DFT results

* Y2Co2Al in Immm: r2SCAN+rVV10 (remark: the magnetic order is undecided) magnetic moment 0.0 μB/atom